DFT results

We ran PBEsol on perovskite SrTiO3 with 1 Sr replaced by La and 1 Ti by Al in a supercell of 4 formula units (lowest arrangement found, (110) film clamped to the lattice of SrRuO3, space group P1, pseudocubic axes a ≤ b) (remark: not checked against measurements; for one orientation of the dopants) and found that its lattice parameter a is 3.860 Å, its length of lattice vector b is 3.867 Å, its c-axis length is 3.900 Å, its formula unit volume V_fu is 58.20 Å³, its mean interoctahedral B–X–B bond angle is 169.4 deg and its greatest deviation of any interaxial angle from 90° is 1.1 deg.
We ran r2SCAN+rVV10 on o-ZrO2 (Pca2₁, polar) (stress-free) and found that its lattice parameter a is 5.271 Å, its unit-cell dimension along the b axis is 5.061 Å and its unit-cell parameter c is 5.083 Å.